DFT results

vdW-DF-C09 predicts that SrZn₂P₂ (P-3m1) (under 6 GPa pressure) has a conduction-band effective mass of 0.32 m_0.
r2SCAN+rVV10 predicts that TiCo₄Au (F-43m) (remark: doubtful) has an electronic DOS in a window of about ±0.4 eV centered on the Fermi energy of 0.970 states/eV per atom, a degree of spin polarisation around E_F of -52.34 % and a maximum site-projected spin moment of 1.842 μB.